{"compound": "Ba2SiSb6", "space_group": "C2/m", "method": "r²SCAN", "density [g/cc]": 5.68, "energy relative to competing phases [meV atom⁻¹]": 209, "E_coh per atom [eV per atom]": 3.08, "DOS at EF [per eV per atom]": 0.33}
{"compound": "ZnMo2O5", "space_group": "P-1", "method": "r²SCAN", "density [g/cc]": 6.16, "energy relative to competing phases [meV atom⁻¹]": 88, "E_coh per atom [eV per atom]": 5.30}
{"compound": "AuMnSi2", "space_group": "P1", "method": "r²SCAN", "density [g/cc]": 9.31, "energy relative to competing phases [meV atom⁻¹]": 81, "E_coh per atom [eV per atom]": 4.12, "DOS at EF [per eV per atom]": 0.12}
{"compound": "SrGa2Sn3", "space_group": "Cmcm", "method": "r²SCAN", "density [g/cc]": 5.62, "energy relative to competing phases [meV atom⁻¹]": 91, "E_coh per atom [eV per atom]": 3.14, "DOS at EF [per eV per atom]": 0.17}